Formula & Space group & System & Theory & Remark & Result \\
\hline
cubic SrF2 & Fm-3m & Na substituting for Sr, 1 in 8 & LDA & - & theoretical widest band gap in the vicinity of the Fermi level 6.470 eV; theoretical E$_{gap}$ (HOMO-LUMO) 0.000 eV \\
W$_{3}$VSi$_{8}$ (010) & Immm, #71 & t$_{film}$ = 11.8 Å & r2SCAN+rVV10 & doubtful: it includes the strain energy of another functional's geometry & γ$_{surf}$ 2.8 J/m^2 \\
HfSi$_{3}$O$_{8}$ & C2, #5 & N dopant on an O site (site 1 of 4), 1 out of 16 & PBEsol & - & net magnetic moment of the simulation cell (spin only) 1 μB; highest spin moment of any atom 0.496 μB \\
In$_{2}$CTe (11$\bar{2}$0) & R3m, #160 & t$_{film}$ = 7.9 Å & PBEsol & - & theoretical E$_{gap}$ 0.7 eV \\
Ca$_{2}$NH (11$\bar{2}$0) & P$\bar{3}$m1, #164 & t$_{film}$ = 7.0 Å & PBE & - & electron affinity 1.6 eV \\
Ge$_{3}$SnSi$_{2}$N$_{8}$ & R$\bar{3}$m, #166 & - & PET-OMAD-S (machine-learned potential) & - & formation energy -0.3 eV/atom \\
WSeTe & P6$_{3}$mc, #186 & isolated sheet, layer count 1 & PBE+D3(BJ) & - & cleavage energy 0.6 J/m^2 \\
Sc5InN6 & P-3m1 & neutral Sc vacancy (site 1 of 3), 36-atom cell, from the pure elements & SevenNet-0 (machine-learned potential) & - & formation energy 7.1 eV \\
6H-ZnS & - & As dopant on a S site (site 2 of 3), 1 out of 18 & PBE & - & lattice parameter a 3.850 Å; unit-cell parameter c 19.01 Å; average distance from the impurity site to the 4 nearest atoms 2.416 Å; ΔV/V (per-atom volumes) 0.841 % \\
Al$_{5}$Co$_{4}$Ti$_{3}$ & Pm, #6 & Hf dopant on a Ti site (site 3 of 3), 1 out of 6 & PET-OMat-S (machine-learned potential) & - & substitution energy E$_{sub}$ 0.1 eV \\
baddeleyite-type TaNO (001) & - & t$_{film}$ = 10.3 Å & SCAN & - & ionization potential (IP) 7.2 eV \\
AlIn$_{2}$Sb$_{3}$ (11$\bar{2}$0) & P3m1, #156 & t$_{film}$ = 4.5 Å & r²SCAN & - & ionization potential (IP) 5.1 eV \\
Ga$_{2}$BAl$_{3}$As$_{6}$ & P31m, #157 & - & PBEsol & - & volume per atom 21 Å3/atom \\
NbTiCN & P4/mmm, #123 & Pb dopant on a Nb site, 1 out of 8 & PBE & - & density of states within about 0.4 eV of the Fermi energy 0.380 states/eV per atom \\
NbTaAs$_{2}$O$_{10}$ & Pmc2$_{1}$, #26 & - & PBE & - & average electron effective mass 0.87 m_e \\
PtSnSe$_{4}$ & P$\bar{3}$m1, #164 & - & rVV10 & - & density of states within about 0.4 eV of the Fermi energy 0.239 states/eV per atom \\